Computed values

transition-state theory on rev-vdW-DF2//r2SCAN+rVV10 run on amorphous HfO₂ surface with an OH density of 6.7 nm⁻², reaction HfCl4 → HfCl3* + Cl* at a full inhibitor layer of 1,3-dimethylimidazol-2-ylidene (bound by IMe + H* → C5H9N2*; 0.8 per nm²), supercell area 1.19 nm², p_gas = 10 Pa (remark: not checked against measurements; from a constrained structure, not a true saddle; in the adsorbed product the ligand only bridges to the surface; no saddle was found; one patch of a glass that a learned potential made; the product can fall back, so it assumes a further step that takes 1 s; with estimated vibrations) finished: common logarithm of the net per-site reaction rate in s⁻¹ at 150 °C, competition from other reactions ignored = -4.1, common logarithm of the net per-site reaction rate in s⁻¹ at 250 °C, competition from other reactions ignored = -3.2, common logarithm of the net per-site reaction rate in s⁻¹ at 350 °C, competition from other reactions ignored = -2.5
transition-state theory on optB88-vdW//r2SCAN+rVV10 run on bare TiN(100) slab, reaction [C6H6N]* + TiI4 → I* + [C6H6N]TiI3* at a full inhibitor layer of aniline (bound by aniline → C6H6N* + ½ H2; 4.5 per nm²), supercell area 1.78 nm², p_gas = 10 Pa (remark: not checked against measurements; a higher saddle may lie on the way; a product has no bond to the surface, and might desorb; from a constrained structure, not a true saddle; other bonds change too; the product can fall back, so it assumes a further step that takes 1 s; with estimated vibrations) finished: common logarithm of the net per-site reaction rate in s⁻¹ at 250 °C, competition from other reactions ignored = -18.4, common logarithm of the net per-site reaction rate in s⁻¹ at 400 °C, competition from other reactions ignored = -14.8, common logarithm of the net per-site reaction rate in s⁻¹ at 550 °C, competition from other reactions ignored = -14.3
rev-vdW-DF2//r2SCAN+rVV10 run on bare W(110) surface, dicarbonyl(methylcyclopentadienyl)(nitrosyl)molybdenum adsorbed on a full inhibitor layer of butanethiol (bound by BuSH → C4H9S* + ½ H2; 6.1 per nm²), less one molecule per cell,, 1.48 nm² supercell (remark: not checked against measurements; it binds more strongly between the inhibitors; the reference layer relaxed to a lower form) finished: E_ads of the molecule (negative = bound) = -0.56 eV
transition-state theory on rev-vdW-DF2//r2SCAN+rVV10 run on dried amorphous SiO2, with strained, exposed Si and 1.4 free OH per nm², methoxo(methyl)bis(methylcyclopentadienyl)hafnium adsorbed, 1.45 nm² cell (remark: not checked against measurements; one patch of a glass that a learned potential made; the slab has a lower form) finished: activation energy of non-dissociative desorption at 250 °C (Arrhenius) = 1.65 eV, log10 of the molecular desorption rate constant in s⁻¹ at 150 °C = 2.2, log10 of the molecular desorption rate constant in s⁻¹ at 250 °C = 6.0, log10 of the molecular desorption rate constant in s⁻¹ at 350 °C = 8.5, log10 of the molecular desorption rate constant in s⁻¹ at 450 °C = 10.3